YAgSe2 [P212121] by DFT (r2SCAN) -> volume 25 Å³ per atom
YMoB3 [Cmcm] by DFT (PBE) -> density 6.44 g/cm³, energy above competing phases 171 meV/atom, cohesive energy 6.30 eV/atom, states at Fermi level 0.26 per eV per atom
β-dirhodium trioxide by DD-r²SCANH with spin-orbit coupling -> excess of the least direct gap over the band gap by DD-r2SCANH 0.01 eV
V4CoOsBe2 [Pm] by DFT (r2SCAN) -> calculated band gap 0.0 eV
LuBO3 (lutetium orthoborate) [Cm] by DFT (r2SCAN) -> formation energy -3.2 eV per atom
Pd2PbSn3 [Fmm2] by DFT (r2SCAN) -> density 9.87 g/cm³, energy above competing phases 92 meV/atom, cohesive energy 3.71 eV/atom, states at Fermi level 0.43 per eV per atom
Lu2Pd2In [P4/mbm] by DFT (r2SCAN) -> net magnetic moment 0.0 μB per atom
CaLa2Au4Sn3 [P3m1] by DFT (r2SCAN) -> formation energy -0.8 eV per atom